Simulation summary

Task: estimate the SevenNet-0 (machine-learned potential) result for Ca4MgTe5 [Immm].
Answer: mean atomic volume 31.7 Å³/atom

Task: estimate the hybrid DFT (HSE06) result for Ca4Ir4Ga2SiGe [I4mm].
Answer: E_f -0.76 eV/atom

Task: estimate the DFT (r2SCAN) result for an indium-for-aluminum substitution in Pt4Pd3Al [C2/m] (1-in-4 replacement).
Answer: density of states within about 0.4 eV of the Fermi energy 0.943 states/eV per atom

Task: estimate the DFT (r2SCAN) result for V8Mo3WNi4 [I4/mmm].
Answer: density ρ 8.800 g cm⁻³, ⟨d_NN⟩ 2.573 angstrom, a 8.233 angstrom, c-axis length 6.202 angstrom, average bond length from Mo to its 14 closest atoms 2.747 angstrom and average bond length from W to its 14 closest atoms 2.748 angstrom